First-principles data

Fe2Ni5Pd5 (Pmmm), Pmmm order with 67% unlike pairs | DFT (PBEsol) | DOS within ~0.4 eV of EF 0.993 states/eV per atom | spin polarization P close to the Fermi level -54.30 % | maximum atom-resolved spin moment 3.109 μ_B
tetragonal Ti2Ag3 (I4/mmm) | HSEsol | cell volume per atom 17 Å³/atom
Al3AuO6 (P-1), at 6 GPa | HSE06 hybrid DFT | theoretical bandgap energy 3.6 eV
monoclinic BaAuAg (C2/m), [100] axis strained uniaxially by -0.75% | MACE-MPA-0 (machine-learned potential) | cell volume per atom 30 Å³/atom
trigonal W2IrCo2Si4 (P3m1) | DFT (PBEsol) | cell volume per atom 14 Å³/atom
orthorhombic PuPd (Pnma) | WC | magnetic moment 2.8 μB per atom
orthorhombic In2AlP3 (Imm2) | DFT (PBEsol) | harmonic mean of the directional hole effective masses 0.223 m_e
tetragonal YPdAl5 (P4/mmm), [100] axis strained uniaxially by -1% | r2SCAN meta-GGA | DOS within ~0.2 eV of EF 0.288 states/eV per atom | strain energy 1.092 meV atom⁻¹ | uniaxial stress (tension positive) -1.945 GPa
monoclinic C4Se6 (P21/c) | PBEsol0 | theoretical lowest direct band-gap energy E_dir 2.468 eV
tetragonal MgPb4SSe4 (I4/m), external pressure of 1.5 GPa | GLLB-SC | electron band mass 0.23 m_e
orthorhombic CdSnCu2O4 (Pmm2) | HSE06 hybrid DFT (remark: doubtful) | magnetic moment 0.0 μB per atom
cubic Y4Po3Te (Pm-3m) | HISS | incompressibility 62 GPa